First-principles data

| compound | space group | method | result |
|---|---|---|---|
| orthorhombic Sc2Zn2Ga3 | Cmcm, No. 63 | DFT (r2SCAN) | mean Bader basin volume (Sc) 12.5 Å³; mean Bader basin volume (Zn) 16.4 Å³; mean Bader basin volume (Ga) 21.5 Å³ |
| rhombohedral PbMnIn2I6 | R3, No. 146 | r²SCAN+U+rVV10 | electron density of states mass 1.4 m_e; effective density of conduction states at 300 K 4e+19 per cm³; distance to the next conduction band of its spin 0.31 eV; hole mass 4.1 m_e; hole density of states mass 6.0 m_e; effective density of valence states at 300 K 3.7e+20 per cm³ |
| Cu7Ag | P4/mmm | DFT (r2SCAN) | resistivity times mean free path along worst axis 8.03 ×10⁻¹⁶ Ω m² |
| triclinic C3H9ClN4O7 | P-1, No. 2 | r²SCAN+rVV10 | electron density of states mass 12 m_e; effective density of conduction states at 300 K 1e+21 per cm³; distance to the next conduction band 0.00 eV; hole density of states mass 25 m_e; effective density of valence states at 300 K 3.2e+21 per cm³; distance to the next valence band 0.03 eV |